Calculated properties

AgHfPd (space group P4/nmm) / GGA-PBEsol / compression modulus 140 GPa
In2Se5Sn (space group P1, No. 1) / PET-MAD-S 1.6 (machine-learned potential) / compression modulus 17 GPa
Au2Cu2InSn (space group I4mm, No. 107) / HISS / compression modulus 103 GPa
BrFOSn2 (space group Cmme, No. 67) / GGA-PBEsol / compression modulus 43 GPa
LuTe2Tl (space group R-3m, No. 166) / PET-OMAD-S (machine-learned potential) / compression modulus 34 GPa
SeTe5Zr3 (space group R3, No. 146) / HSE06+D3(BJ) / compression modulus 37 GPa
Cl2KN4Na3 (space group Cm, No. 8) / GGA-PBEsol / compression modulus 24 GPa
AcBrS (space group P4/nmm, No. 129) / GGA-PBEsol / compression modulus 51 GPa
AuCuSi (space group F-43m, No. 216) / SevenNet-l3i5 (machine-learned potential) / compression modulus 137 GPa
CoMoRu4 (space group R3, No. 146) / HSE / compression modulus 303 GPa
CaGe2MgRh2 (space group P-3m1, No. 164) / GGA-PBEsol / compression modulus 84 GPa
CaGeSr (space group F-43m, No. 216) / GGA-PBEsol / compression modulus 33 GPa
Al3PdSr (space group I4mm, No. 107) / HSE / compression modulus 71 GPa
AgAlLaSi2 (space group I4mm, No. 107) / GGA-PBEsol / compression modulus 93 GPa
Al4Ge2Y3 (space group P-62m, No. 189) / SevenNet-l3i5 (machine-learned potential) / compression modulus 76 GPa
BaIn2P2 (space group R-3m, No. 166) / GGA-PBEsol / compression modulus 53 GPa
GaIrMgTi (space group F-43m, No. 216) / MACE-MPA-0 (machine-learned potential) / compression modulus 173 GPa
Ag2Si (space group Immm, No. 71) / GGA-PBEsol / compression modulus 116 GPa
Mg2ScGe (space group P4/mmm) / HSE / compression modulus 64 GPa
AsBa3ISe2Sr (space group Pm, No. 6) / PET-OMat-S+D3(BJ) (machine-learned potential) / compression modulus 34 GPa
IrNiSi (space group P42/mmc, No. 131) / MACE-MPA-0 (machine-learned potential) / compression modulus 192 GPa
marcasite-type RuSb2 / r²SCAN / compression modulus 127 GPa
ZnZr3N4 (space group I4/mmm) / MACE-MPA-0 (machine-learned potential) / compression modulus 207 GPa
SnPb3Cl8 (space group Cm) / GGA-PBEsol / compression modulus 24 GPa
Al2AsCd4N8P (space group Pm, No. 6) / GGA-PBEsol / compression modulus 162 GPa
As5B2In3 (space group I-4m2, No. 119) / GGA-PBEsol / compression modulus 75 GPa
ordered Mg0.4Cd0.6S (space group I-4m2, No. 119) / GGA-PBEsol / compression modulus 60 GPa
Fe4PdPt3 (space group C222, No. 21) / GGA-PBEsol / compression modulus 224 GPa
O10TaV3 (space group P1, No. 1) / GGA-PBEsol / compression modulus 116 GPa
W2IrPt (space group I4/mmm) / PET-OMat-S (machine-learned potential) / compression modulus 300 GPa
Rb4AuI2Cl (space group P2/m) / GGA-PBEsol / compression modulus 12 GPa
perovskite F3KZn / AFQMC / compression modulus 81 GPa [experimental value: bulk modulus = 79.97 GPa (perovskite, 295 K, adiabatic, ultrasonic pulse)]